trigonal F6 Hg1 Li1 Rb1 (space group P312)
functional: HSE06 hybrid DFT
remark: without LO-TO splitting
maximum zone-center phonon frequency (no LO-TO splitting): 466 cm-1